1. CH₃C(C)CC(CH)CH₃* fragmentation step giving CH₃C(C)CH* + CH₃CC* on an Ru(101̄1) slab: rev-vdW-DF2 r‡(C–C), breaking bond 1.92 Å, ν‡ (magnitude of the imaginary frequency, fixed slab) 307 cm⁻¹, transition-state net Bader charge of the adsorbate -1.34 e, ΔE_ZPE‡ for the forward reaction -0.10 eV
2. CCHCH₂CCCHCHC* fragmentation step giving CCH₂CHC* + CCHCHC* on an Ir(111) slab: rev-vdW-DF2 r‡(C–C), breaking bond 2.01 Å, ν‡ (magnitude of the imaginary frequency, fixed slab) 554 cm⁻¹, transition-state net Bader charge of the adsorbate -1.03 e, ΔE_ZPE‡ for the forward reaction -0.10 eV
3. surface reaction CCHCHCHCCHCHC_ads → CHCHCHC_ads + CCHCHC_ads on Rh(111) with a N precoverage of 4.0 × 10¹⁴ atoms/cm², 1.01 nm² cell: rev-vdW-DF2 (remark: the layer rearranges into a higher form than its reference, and a lower one may exist) r‡(C–C), breaking bond 2.16 Å, ν‡ (magnitude of the imaginary frequency, fixed slab) 179 cm⁻¹, transition-state net Bader charge of the adsorbate -0.79 e, ΔE_ZPE‡ for the forward reaction -0.09 eV
4. C–C bond cleavage (C2* → 2 C*) on the Al-terminated (100) surface of RuAl: rev-vdW-DF2 r‡(C–C), breaking bond 2.22 Å, ν‡ (magnitude of the imaginary frequency, fixed slab) 328 cm⁻¹, transition-state net Bader charge of the adsorbate -3.30 e, ΔE_ZPE‡ for the forward reaction -0.04 eV
5. the reaction C2H4* → 2 CH2* on Si-terminated C49-TiSi2(021) (axes a < c < b): rev-vdW-DF2 r‡(C–C), breaking bond 2.15 Å, ν‡ (magnitude of the imaginary frequency, fixed slab) 266 cm⁻¹, transition-state net Bader charge of the adsorbate -1.69 e, ΔE_ZPE‡ for the forward reaction -0.10 eV
6. C₂H₆* ⟶ 2 CH₃* on tetragonal MoSi₂(112) with Si termination: rev-vdW-DF2 r‡(C–C), breaking bond 2.22 Å, ν‡ (magnitude of the imaginary frequency, fixed slab) 746 cm⁻¹, transition-state net Bader charge of the adsorbate -0.22 e, ΔE_ZPE‡ for the forward reaction -0.13 eV
7. reaction cyclo[CCCHCHCH]* → CHCHCHCC* on Ni-terminated δ-Ni2Si(100) (axes b < a < c): rev-vdW-DF2 r‡(C–C), breaking bond 2.10 Å, ν‡ (magnitude of the imaginary frequency, fixed slab) 277 cm⁻¹, transition-state net Bader charge of the adsorbate -1.74 e, ΔE_ZPE‡ for the forward reaction -0.07 eV
8. the reaction CCHCHCCHC* → CCHCHC* + CHC* on Ni(111): rev-vdW-DF2 (remark: the barrier may be too low, as DFT didn't follow the whole path) r‡(C–C), breaking bond 2.10 Å, ν‡ (magnitude of the imaginary frequency, fixed slab) 88 cm⁻¹, transition-state net Bader charge of the adsorbate -1.31 e, ΔE_ZPE‡ for the forward reaction -0.10 eV
9. elementary step CCCHCC* → CHCC* + C2* on θ-CuAl₂(001) with Al termination: rev-vdW-DF2 r‡(C–C), breaking bond 2.37 Å, ν‡ (magnitude of the imaginary frequency, fixed slab) 144 cm⁻¹, transition-state net Bader charge of the adsorbate -4.05 e, ΔE_ZPE‡ for the forward reaction -0.05 eV